[DFT (r2SCAN)] ZrPd₂Si₂ in I4/mmm: heat of formation = -0.81 eV atom⁻¹
[DFT (r2SCAN)] LiMg₂F₅ in Cc: heat of formation = -3.64 eV atom⁻¹
[r2SCAN+rVV10] BaLu₂Te₄ in Cmcm: heat of formation = -1.72 eV atom⁻¹
[r2SCAN+rVV10] K₂Ti₆O₁₂S in C2/m: heat of formation = -3.09 eV atom⁻¹
[r2SCAN+D4] SbOCl₃ in P1̄: heat of formation = -1.02 eV atom⁻¹
[DFT (r2SCAN)] Sc₃CoNi₂Sb₃ in P3m1: heat of formation = -0.86 eV atom⁻¹
[DFT (r2SCAN)] LaRhZn in Pnma: heat of formation = -0.70 eV atom⁻¹
[hybrid DFT (HSE06)] ordered CdSe₀.₅S₀.₅ in Pmc2₁: heat of formation = -0.76 eV atom⁻¹